Simulation summary

## InTe, sheet
PBE0@PBE results
E$_{vac}$ − E$_{CBM}$: 3.1 eV

## GeSe, 2D sheet, +0.75% biaxial strain in its plane
PBEsol+SOC results
E$_{vac}$ − E$_{CBM}$: 3.5 eV

## AsSbSTe$_2$, 2D sheet
PBE results
E$_{vac}$ − E$_{CBM}$: 4.2 eV

## Bi$_3$SbTe$_6$, 2D sheet
PBEsol results
E$_{vac}$ − E$_{CBM}$: 4.4 eV

## HfS$_2$, 2D sheet, +2% uniaxial strain along a shortest lattice vector, other dimensions held
RPBE results
E$_{vac}$ − E$_{CBM}$: 4.9 eV

## ZrS$_2$, 2D sheet, +2% biaxial strain in its plane
r2SCAN results
E$_{vac}$ − E$_{CBM}$: 5.1 eV

## MoTe$_2$, 2D sheet, -0.5% biaxial strain in its plane
HSE06 results
E$_{vac}$ − E$_{CBM}$: 3.6 eV

## BO2N, sheet, +1% uniaxial strain in its plane, at right angles to a shortest lattice vector
LDA results
remark: doubtful
E$_{vac}$ − E$_{CBM}$: 7.4 eV